First-principles data

r2SCAN meta-GGA gives hexagonal Pt$_{6}$GeSi$_{2}$ (#174) (-1.5% (0001) biaxial strain) a volume of 14.8 Å³/atom.
PET-OMat-S (machine-learned potential) gives Ta2WCN2 (#6) a volume of 11.5 Å³/atom.